[DFT-LDA] t-phase HfO2 (P42/nmc) with 6.25% Na (cation-site basis) and 4.69% compensating O vacancies (O-site basis), stress-free, one quasi-random Hf30Na2O61 cell (remark: not checked against measurements; the tetragonal cell is distorted, and is tetragonal only on average): average ion-clamped dielectric constant ε∞ = 4.96